| Crystal | Space group | Case | Method | Remark | Result |
|---|---|---|---|---|---|
| PtCu3 | Pm-3m | - | MS-PBEl | - | density of states within about 0.4 eV of the Fermi level 0.512 states/eV per atom |
| LiCaBi | Pnma | (100) surface, 15.4 Å film | DFT (LDA) | - | ionization potential 3.53 eV |
| orthorhombic CrIr₂Ru₃ | Amm2, #38 | - | DFT-r2SCAN | - | density 15.22 g/cm³; mean distance to the nearest neighbour 2.626 Å; lattice constant a 4.261 Å; lattice constant b 2.707 Å; lattice constant c 14.00 Å; mean distance from Ru to its 12 nearest neighbours 2.676 Å |
| PPtRu | - | film, in (110) orientation,, thickness of about 8 Å, with substitution of the outermost Pt by Au | vdW-DF-cx | - | density of states within about 0.2 eV of the Fermi level 0.575 states/eV per atom |
| (110)-oriented orthorhombic Au₆InSn₃ surface | Cmc2₁, #36 | 13.9 Å thick layer | optB88-vdW | - | calculated band gap 0.00 eV |
| (010)-oriented orthorhombic Mg₂SSe surface | Pmmn, #59 | 16.0 Å thick layer | DFT-HSE06 | - | calculated band gap 2.86 eV |
| SrLaIr2Ga2 | P-3m1 | Pt substituting for Ir, 1 in 8 | DFT-r2SCAN | - | lattice constant a 4.296 Å; lattice constant c 8.654 Å; mean distance from the doped site to its 3 nearest neighbours 2.522 Å; change in volume per atom 0.260 % |
| Ca₃GaIn₂Mg₃ | - | film, in (101̄0) orientation,, ≈14-Å-thick layer with the outermost Ca substituted by Li, indices in the ordered crystal's lattice basis | DFT-HSE06 | - | work function 3.48 eV |
| Br₆Ca₂Mn | - | tellurium on the bromine site (next to 2 Ca and 1 Mn) in a sheet, substitution level 1/18 | DFT-r2SCAN | - | net spin moment of the cell 14 μB; largest spin moment on one atom 4.622 μB |
| anti-NiAs-type niobium(III) nitride | - | hafnium on the niobium site, substitution level 1/18 | r²SCAN+rVV10 | - | substitution energy -1.00 eV |
| tetragonal Ag₁₂Al₃In | P4/mmm, #123 | - | r²SCAN+D4+SOC | doubtful | density of states within about 0.4 eV of the Fermi level 0.305 states/eV per atom |
| Pt4S4Se3Te | P3m1 | neutral S vacancy (site 4 of 4), 36-atom cell | r²SCAN+rVV10 | - | density of states within about 0.4 eV of the Fermi level 0.207 states/eV per atom |
| Sr2SiF8 | C2/m | (001) surface, 8.7 Å film | PET-MAD-S 1.6 (machine-learned potential) | - | surface energy 0.61 J/m² |
| tetragonal Cu₆PtZn | P4/mmm, #123 | neutral platinum monovacancy, supercell of 32 atoms | MS-B86bl | - | density of states within about 0.4 eV of the Fermi level 0.323 states/eV per atom |
| BaCdP2O7 | P-1 | Ca substituting for Ba, 1 in 4 | PBEsol+D3(BJ) | - | calculated widest gap near the Fermi level 3.710 eV; calculated gap between filled and empty levels 3.710 eV |
| 6H-barium ruthenium trioxide | - | hydrogen on the oxygen site (site 1 of 2), substitution level 1/18 | OFR2 | - | density of states within about 0.4 eV of the Fermi level 0.642 states/eV per atom |